Simulation summary

Calculations on hexagonal In₃AuAl₃Ge₂ (space group P6̄2m, hexagonal) (biaxial ε∥ = +2.4%, (101̄0) plane) with HSE06 (remark: doubtful) yield an energy relative to the unstrained cell of 8.312 meV/atom. With GFN1-xTB (tight binding), we obtain for cubic W (wolfram) (space group Pm3̄n, cubic) (uniaxially strained by -1% along [111]) an energy relative to the unstrained cell of 0.453 meV/atom and a uniaxial stress, positive in tension of -0.789 GPa. With PET-OMAD-S (machine-learned potential), we obtain for chalcopyrite copper gallium selenide (space group I4̄2d, tetragonal) ([110]–[001] shear strain: +2.4%) an energy relative to the unstrained cell of 1.545 meV/atom and a shear stress of 0.938 GPa. Calculations on antiperovskite Ba3SnO (space group Pm-3m) (+3% biaxial strain in the (001) plane) with r2SCAN yield an energy relative to the unstrained cell of 13.41 meV/atom and a mean in-plane stress, positive in tension of 2.121 GPa. With PBEsol, we obtain for monoclinic Cd₅HgS₃Te₃ (space group Cm, monoclinic) (biaxial ε∥ = -1.6%, (001) plane) an energy relative to the unstrained cell of 3.223 meV/atom and a mean in-plane stress, positive in tension of -1.029 GPa. Calculations on orthorhombic strontium molybdenum trioxide (uniaxially strained by -0.75% along [001]) with PBEsol yield an energy relative to the unstrained cell of 0.412 meV/atom and a uniaxial stress, positive in tension of -1.459 GPa. Calculations on monoclinic HfZr₂S₃Te₃ (space group Cm, monoclinic) (biaxial ε∥ = +2.4%, (001) plane) with r2SCAN+D3(BJ) yield an energy relative to the unstrained cell of 9.819 meV/atom and a mean in-plane stress, positive in tension of 2.475 GPa. With EAM (force field), we obtain for rhombohedral CoAgCu₃ (space group R3m, rhombohedral) (biaxial ε∥ = -1%, (0001) plane) an energy relative to the unstrained cell of 1.701 meV/atom and a mean in-plane stress, positive in tension of -2.141 GPa. With PET-OMAD-S (machine-learned potential), we obtain for tetragonal MoZn (space group I4/mmm, tetragonal) (biaxial ε∥ = +1%, (100) plane) an energy relative to the unstrained cell of 2.707 meV/atom and a mean in-plane stress, positive in tension of 2.915 GPa. Calculations on tetragonal Ti₃Mo₅ (space group P4/mmm, tetragonal) (biaxial ε∥ = +2.4%, (110) plane) with PET-OMat-S (machine-learned potential) yield an energy relative to the unstrained cell of 9.724 meV/atom and a mean in-plane stress, positive in tension of 4.169 GPa. Calculations on orthorhombic Ag₃PSe₄ (space group Pmn2₁, orthorhombic) (biaxial ε∥ = +3%, (001) plane) with PBEsol yield an energy relative to the unstrained cell of 10.80 meV/atom and a mean in-plane stress, positive in tension of 2.431 GPa. Calculations on trigonal Co₇Ni₂Cu (space group P3m1, trigonal) (uniaxially strained by -3.6% along [0001]) with EAM (force field) yield an energy relative to the unstrained cell of 12.41 meV/atom and a uniaxial stress, positive in tension of -9.782 GPa. With HSE06, we obtain for trigonal Tl₂Te (dithallium telluride) (space group P3̄m1, trigonal) (biaxial ε∥ = +4.5%, (0001) plane) (remark: doubtful: two programs disagree under PBEsol) an energy relative to the unstrained cell of 12.32 meV/atom. With MACE-MPA-0 (machine-learned potential), we obtain for A15 V3Pt (space group Pm-3n) (-3% uniaxial strain along [111], other dimensions held) an energy relative to the unstrained cell of 12.68 meV/atom and a uniaxial stress, positive in tension of -10.06 GPa. Calculations on monoclinic TaAsP (space group P2/c, monoclinic) ([010] axis strained by +1.6%, remaining dimensions unchanged) with r2SCAN-L yield an energy relative to the unstrained cell of 3.314 meV/atom and a uniaxial stress, positive in tension of 4.007 GPa. Calculations on monoclinic ZrSn₂S₄Se₂ (space group C2/m, monoclinic) (biaxial ε∥ = +1.5%, (001) plane) with rev-vdW-DF2 yield an energy relative to the unstrained cell of 4.016 meV/atom and a mean in-plane stress, positive in tension of 1.804 GPa.